Within hybrid DFT (HSE06), the cubic AlAs(100)/tetragonal Ga2AsP(001) [zincblende (100)] heterojunction, coincidence cell 4 (remark: not checked against measurements) is found to have a valence offset (film less substrate) of -0.32 eV and a conduction offset (film less substrate) of -0.11 eV.
cubic ZrRu(100) deposited on orthorhombic Rh2O3(100) was studied in r2SCAN+rVV10, where its shortest distance across equals 2.10 Å and its interface dipole equals -0.26 eV.